Mg4H7F (space group Amm2) (-1% uniaxial strain along [010]) was studied in PBEsol, where its static dielectric constant equals 9.6.